DFT results

When Zr2Zn3 (Fdd2) is calculated with HSE12s, the density of states N(E) averaged over approximately E_F ± 0.2 eV is 0.744 states/eV per atom.
We ran HSE06 hybrid DFT on the (11-20) face of ordered In0.75Al0.25As (P3m1, #156) (d_slab = 4.2 Å) and found that its valence band maximum below the vacuum level is 5.88 eV.
When a neutral Pd vacancy (site 3 of 3) in Ca4RhPd3 (P4/mmm) (32-atom cell) is calculated with vdW-DF-cx, the density of states N(E) averaged over approximately E_F ± 0.4 eV is 0.411 states/eV per atom.
When a neutral Ne interstitial in Pd2SnSe3 (P-3) (36-atom cell) is calculated with DFT-LDA, the density of states N(E) averaged over approximately E_F ± 0.4 eV is 0.484 states/eV per atom.